First-principles data

Au3SnTa12 (space group Fm-3, #202) was studied in HSE, where its calculated Eg equals 0.00 eV.

A 2D sheet of SiTe3Y (space group P-31m, #162) (1L nanosheet) was studied in HSE06+D3, where its calculated lowest direct bandgap equals 1.847 eV and its harmonic average of the effective mass of holes over crystal directions equals 0.247 mₑ.